DFT results

Compound; System; Method; Remark; Isotropic O-17 hyperfine coupling of the atom with the most spin (charge state -1) [MHz]
Ga vacancy with added H near the interface of amorphous SiO2 on amorphous InGaZnO4 (model 2); 2.4 Å deep in a-InGaZnO4, measured from interface 1; HSE; "one site in one model; its depth differs with its charge; this method missed its lab check"; -30.2